Computed values

Q: What does PET-MAD-S 1.6 (machine-learned potential) give for tetragonal ordered Hf₀.₅Zr₀.₅O₂ (space group I4₁/a, no. 88)?
A: The ΔE (vs. Pc phase) is 15.93 meV/atom.